transition-state theory on optB88-vdW//r2SCAN+rVV10 gives the reaction O-H* + HfI4 → O-HfI3* + HI on hydroxylated m-ZrO2(-111) with 4.5 bridging OH/nm² (1.33 nm² surface unit cell, gas-phase pressure of 10 Pa) (remark: not checked against measurements; other bonds change too) an activation energy from the local Arrhenius slope for gaseous product desorption at 250 °C of 0.53 eV and a lg(k_des/s⁻¹) for gaseous product desorption, T = 250 °C of 10.1. binary-encounter-Bethe (BEB) theory on Hartree-Fock orbitals with an ωB97M-V threshold predicts that gaseous CO2 (name: carbon dioxide) (remark: not checked against measurements) has an ionization rate constant Kiz for Maxwellian electrons at Te = 2 eV of 1.4e-17 m³/s, an ionization rate constant Kiz for Maxwellian electrons at Te = 3 eV of 2e-16 m³/s, an ionization rate constant Kiz for Maxwellian electrons at Te = 5 eV of 2.1e-15 m³/s and an ionization rate constant Kiz for Maxwellian electrons at Te = 10 eV of 1.6e-14 m³/s.